* Sr5AgZn4 (space group P4/mmm), (101) surface, 7.5 Å film: HSE06 DOS within ~0.2 eV of E_F 0.666 states/eV per atom